{"compound": "hydroxylated monoclinic HfO₂(1̄11) with terminal and bridging OH densities of 2.3 and 2.3 nm⁻² respectively", "system": "band of the Hf-O stretch of OH bonded to two Hf (mixed with the bend of OH bonded to two Hf; one mode per cell) at the reacting site after the step (O)2HfCl2* + H2O → (O)2HfCl(OH)* + HCl (earlier: HfCl4 binds at O-H and loses Cl as HCl, then the grafted group loses Cl as HCl to another O-H), cell area 1.3 nm²", "method": "r²SCAN+rVV10", "remark": "the product may have lower forms", "avg. bond length (stretching bonds) [Å]": 2.033, "longitudinal interatomic force constant (Cartesian IFC) of the bond [eV/Å²]": 14.2, "contribution of the assigned motion to the band [%]": 46}
{"compound": "amorphous SiO2 with 4.1 OH per nm²", "system": "band of the N-C stretch of CH3 bonded to N (mixed with the N-C stretch of CH2 bonded to C and N; one mode per cell) at the reacting site after the step O-H* + (O)2Hf(NEtMe)2* → (O)3Hf(NEtMe)* + HNEtMe (earlier: Hf(NEtMe)4 binds at O-H and loses NEtMe as HNEtMe, then the grafted group loses NEtMe as HNEtMe to another O-H), 1.5 nm² cell", "method": "r²SCAN+rVV10", "remark": "one small patch, and a learned potential made the glass; the product may have lower forms", "avg. bond length (stretching bonds) [Å]": 1.452, "longitudinal interatomic force constant (Cartesian IFC) of the bond [eV/Å²]": 20.2, "contribution of the assigned motion to the band [%]": 39}
{"compound": "hydroxylated α-Al2O3(0001), with 15.3 bridging OH per nm²", "system": "band of the antisymmetric Si-O stretch of O bonded to C and Si (one mode per cell) at the reacting site after the step O-H* + SiPh(OMe)3 → O-SiPh(OMe)2* + MeOH, 1.4 nm² cell", "method": "r²SCAN+rVV10", "remark": "the product may have lower forms", "avg. bond length (stretching bonds) [Å]": 1.653, "longitudinal interatomic force constant (Cartesian IFC) of the bond [eV/Å²]": 22.0, "contribution of the assigned motion to the band [%]": 66}
{"compound": "Ge(100)-(2×1) with coadsorbed SH and H (one pair per dimer, all SH along one edge of the dimer row)", "system": "band of the symmetric Si-C stretch of CH3 bonded to Si (one mode per cell) at the reacting site after the step S-H* + SiMe3(NMe2) → S-SiMe3* + HNMe2, cell area 1.3 nm²", "method": "GGA-PBEsol", "remark": "the product may have lower forms", "avg. bond length (stretching bonds) [Å]": 1.869}